LDA run on Zn/Ta co-doped rocksalt GaN with 33.3% Zn and 16.7% Ta on the cation sites, stress-free, one quasi-random Ga24Zn16Ta8N48 cell (remark: not checked against measurements) finished: lattice constant a = 4.266 Å
PBEsol run on Ca/Ge co-substituted wurtzite GaN with cation-site fractions of 8.33% Ca and 8.33% Ge, stress-free, one quasi-random Ga40Ca4Ge4N48 cell (remark: not checked against measurements) finished: lattice constant a = 3.224 Å, lattice constant c = 5.241 Å